Calculated properties

| Formula | Symmetry | System | Method | Remark | Result |
|---|---|---|---|---|---|
| Ti3Mo5N8 | Pmm2, No. 25 | +1.5% [001] uniaxial strain | revPBE | - | density of states N(E) averaged over approximately E_F ± 0.4 eV 0.332 states/eV per atom |
| Zr5TiN6 | C2/m | +4.5% uniaxial strain along [001], other dimensions held | DFT-LDA | - | density of states N(E) averaged over approximately E_F ± 0.4 eV 0.361 states/eV per atom; E(ε) − E(0) 32.20 meV atom⁻¹; uniaxial stress (tension positive) 19.51 GPa |
| YScNi2Ga10 | Pmmm, No. 47 | - | r2SCAN meta-GGA | - | density of states N(E) averaged over approximately E_F ± 0.4 eV 0.329 states/eV per atom |
| Co4NiSi10 | I4/m | -2.25% biaxial strain in the (001) plane | DFT (PBEsol) | - | density of states N(E) averaged over approximately E_F ± 0.4 eV 0.275 states/eV per atom; E(ε) − E(0) 8.908 meV atom⁻¹; average in-plane stress (σ_xx + σ_yy)/2 (tensile > 0) -5.253 GPa |
| α-Fe2O3 | R-3c | no spin | r2SCAN meta-GGA | doubtful | density of states N(E) averaged over approximately E_F ± 0.4 eV 1.256 states/eV per atom; energy difference E − E(FM start) 780.5 meV per Fe atom |
| HfTi2Ta3N6 | Pmm2, No. 25 | - | r2SCAN meta-GGA | - | density of states N(E) averaged over approximately E_F ± 0.4 eV 0.385 states/eV per atom |
| NaMo3O9 | P6/mmm, No. 191 | - | DFT (PBEsol) | - | density of states N(E) averaged over approximately E_F ± 0.4 eV 0.149 states/eV per atom |
| ordered NbSSe0.5Te0.5 | P3m1, No. 156 | P3m1 atomic arrangement with 27% mixed pairs | optB86b-vdW | doubtful | density of states N(E) averaged over approximately E_F ± 0.4 eV 0.799 states/eV per atom |
| MnFeNi2P2 | Pmn21 | +1% uniaxial strain along [100] | DFT (PBE) | - | density of states N(E) averaged over approximately E_F ± 0.4 eV 0.701 states/eV per atom; DOS spin polarization near E_F -47.51 %; highest spin magnetic moment among all atomic sites 2.115 μ_B; E(ε) − E(0) 0.639 meV atom⁻¹; uniaxial stress (tension positive) 1.768 GPa |
| Sb3Al3N2As4 | P3m1, No. 156 | - | revPBE+D3(BJ) | - | density of states N(E) averaged over approximately E_F ± 0.4 eV 0.298 states/eV per atom |
| Pt2S2SeTe | Cm | -1% uniaxial strain along [010] | DFT (PBE) | - | density of states N(E) averaged over approximately E_F ± 0.4 eV 0.250 states/eV per atom |
| NbMo2WSe8 | Pmm2 | +1.5% biaxial strain in the (010) plane, other dimensions held | GFN1-xTB (tight binding) | - | density of states N(E) averaged over approximately E_F ± 0.4 eV 0.392 states/eV per atom; E(ε) − E(0) 4.408 meV atom⁻¹; average in-plane stress (σ_xx + σ_yy)/2 (tensile > 0) 2.271 GPa |
| Hf2TiN3 | P-3m1, No. 164 | - | LAK | - | density of states N(E) averaged over approximately E_F ± 0.4 eV 0.331 states/eV per atom |
| NbW2MoS8 | Imm2 | -4.5% uniaxial strain along [001], other dimensions held | GFN1-xTB (tight binding) | doubtful: the average over energy may be far from the value at the Fermi level itself, and can even change the other way | density of states N(E) averaged over approximately E_F ± 0.4 eV 0.361 states/eV per atom |
| ordered Nb0.25Ta0.75O2 | Immm, No. 71 | - | LAK | - | density of states N(E) averaged over approximately E_F ± 0.4 eV 0.365 states/eV per atom |
| Ti8Al4CN3 | P2/m, No. 10 | +3% (001) biaxial strain, out-of-plane dimension fixed | DFT (PBEsol) | doubtful: the average over energy may be far from the value at the Fermi level itself, and can even change the other way | density of states N(E) averaged over approximately E_F ± 0.4 eV 0.467 states/eV per atom |